formula & system & method & remark & result \\
\hline
interstitial F at the coincidence interface of Si-terminated CoSi2(111) with Ta-terminated WC-type TaN(0001) & one solute atom per 0.86 nm², matched at 7:12 surface cells, rotated by 10.9°, TaN strained by -2.2% and -2.2% & r²SCAN & not checked against measurements; an idealized interface, with no sites tried inside the TaN & lowest segregation energy relative to an interstitial site in bulk CoSi$_{2}$ (negative = favored) -2.19 eV \\
B in an interstitial site at the Si-terminated 3C-SiC(111)/Si-terminated CoSi$_{2}$(111) coincidence boundary & most stable interstitial site, one solute atom per 1.10 nm², matched at 9:13 surface cells, rotated by 13.9°, SiC strained by 1.5% and 1.5% & r²SCAN & not checked against measurements; an idealized interface, with no sites tried inside the SiC & E$_{seg}$ relative to a bulk CoSi$_{2}$ interstitial site (negative = bound) -3.03 eV \\